{"compound": "GeSi₁₃", "space_group": "Cm", "system": "uniaxially strained by -1.6% along [010]", "method": "PET-OMAD-S (machine-learned potential)", "strain energy E_s [meV per atom]": 2.294, "uniaxial normal stress (compression negative) [GPa]": -2.243}
{"compound": "Fe3Pd5", "space_group": "P4/mmm", "system": "-1.6% uniaxial strain along [100]", "method": "PET-OMat-S (machine-learned potential)", "strain energy E_s [meV per atom]": 4.654, "uniaxial normal stress (compression negative) [GPa]": -4.825}
{"compound": "Sr₂Pt₆Si", "space_group": "C2/m", "system": "uniaxially strained by -1.5% along [100]", "method": "MACE-MPA-0 (machine-learned potential)", "strain energy E_s [meV per atom]": 1.785, "uniaxial normal stress (compression negative) [GPa]": -2.005}
{"compound": "Cs₂PoI₆", "space_group": "Fm3̄m", "system": "+1.5% equibiaxial strain in (110)", "method": "r2SCAN", "strain energy E_s [meV per atom]": 1.306, "mean biaxial stress (tension positive) [GPa]": 0.281}
{"compound": "orthorhombic Ti₃Sn", "system": "-1.5% equibiaxial strain in (001)", "method": "PET-MAD-S 1.6 (machine-learned potential)", "strain energy E_s [meV per atom]": 5.631, "mean biaxial stress (tension positive) [GPa]": -3.448}
{"compound": "CuAl2-type AgIn₂", "system": "uniaxially strained by +0.75% along [001]", "method": "r2SCAN+SOC", "remark": "doubtful: the k-mesh, or the interpolation on it, may be too coarse", "strain energy E_s [meV per atom]": 0.108, "uniaxial normal stress (compression negative) [GPa]": 0.477}
{"compound": "V₂Pt₃", "space_group": "Immm", "system": "-3% equibiaxial strain in (100)", "method": "MEAM (force field)", "strain energy E_s [meV per atom]": 44.76, "mean biaxial stress (tension positive) [GPa]": -11.51}
{"compound": "CdSn4Se5", "space_group": "I4/m", "system": "+0.75% biaxial strain in the (001) plane", "method": "r2SCAN", "remark": "doubtful: the cells may differ in a second way, such as a distortion that only some of them made, so their differences needn't come from the stated change", "strain energy E_s [meV per atom]": -0.799, "mean biaxial stress (tension positive) [GPa]": 0.840}
{"compound": "VRh", "space_group": "Cmmm", "system": "-3% equibiaxial strain in (001)", "method": "PET-OMat-S (machine-learned potential)", "strain energy E_s [meV per atom]": 30.68, "mean biaxial stress (tension positive) [GPa]": -12.05}
{"compound": "Ru₂Al₃", "space_group": "I4/mmm", "system": "uniaxially strained by +0.75% along [100]", "method": "SevenNet-l3i5 (machine-learned potential)", "strain energy E_s [meV per atom]": 0.190, "uniaxial normal stress (compression negative) [GPa]": 0.552}
{"compound": "Hf2MoWO10", "space_group": "Pm", "system": "+0.5% biaxial strain in the (001) plane", "method": "PBEsol", "strain energy E_s [meV per atom]": 0.617, "mean biaxial stress (tension positive) [GPa]": 1.883}
{"compound": "Sc3GaAl4N8", "space_group": "Cm", "system": "-2% biaxial strain in the (010) plane", "method": "r2SCAN", "strain energy E_s [meV per atom]": 8.846, "mean biaxial stress (tension positive) [GPa]": -5.621}
{"compound": "Mg₃BN₃", "space_group": "P4/mmm", "system": "+1.5% equibiaxial strain in (100)", "method": "WC", "strain energy E_s [meV per atom]": 4.594, "mean biaxial stress (tension positive) [GPa]": 4.397}
{"compound": "HfZr2PdNi3Sb4", "space_group": "Pm", "system": "+1.6% biaxial strain in the (001) plane", "method": "PET-OMat-S (machine-learned potential)", "strain energy E_s [meV per atom]": 4.306, "mean biaxial stress (tension positive) [GPa]": 2.143}
{"compound": "K₅PdAgO₂", "space_group": "P4/mmm", "system": "uniaxially strained by +1% along [001]", "method": "r2SCAN", "strain energy E_s [meV per atom]": 0.462, "uniaxial normal stress (compression negative) [GPa]": 0.601}
{"compound": "D023 Pd₃In", "system": "+0.5% equibiaxial strain in (001)", "method": "PBEsol", "strain energy E_s [meV per atom]": 0.268, "mean biaxial stress (tension positive) [GPa]": 0.578}